First-principles data

monoclinic hafnium(IV) oxide (P21/c), Mg dopant on a Hf site neighboring a Nb dopant on a Hf site, charge 0, spin 1/2, about C1 symmetry, nucleus: O with 3 Hf at 2.05 to 2.19 Å, 2.63 Å from the atom with the most spin by DFT-HSE06 (remark: this charge is never the stable one; the sign means little, as η is near 1) -> ¹⁷O quadrupolar coupling constant C_Q -1.49 MHz, asymmetry parameter η 0.98
zircon (ZrSiO4), Al dopant on a Si site neighboring H in an interstitial position, charge +1, spin 1/2, about C1 symmetry, nucleus: O with 1 Si at 1.63 Å and 2 Zr at 2.12 to 2.33 Å, 2.85 Å from the atom with the most spin by DFT-HSE06 (remark: the sign means little, as η is near 1) -> ¹⁷O quadrupolar coupling constant C_Q 2.85 MHz, asymmetry parameter η 0.96
alpha-quartz silicon(IV) oxide (P3221), Cd dopant on a Si site, charge +1, spin 3/2, about C1 symmetry, nucleus: O with 1 Si at 1.59 Å and 1 Cd at 2.02 Å, 2.58 Å from the atom with the most spin by r2SCAN on HSE06 geometries (remark: a lower, rearranged state exists) -> ¹⁷O quadrupolar coupling constant C_Q 3.12 MHz, Voronoi atomic spin population ρ 0.125 electrons
baddeleyite (zirconium(IV) oxide), Au dopant on a Zr site, charge 0, spin 1/2, about C1 symmetry, nucleus: O with 2 Zr at 2.08 to 2.12 Å and 1 O at 2.38 Å, with the most spin by r2SCAN on HSE06 geometries (remark: this charge is never the stable one) -> ¹⁷O quadrupolar coupling constant C_Q -12.3 MHz, Voronoi atomic spin population ρ 0.737 electrons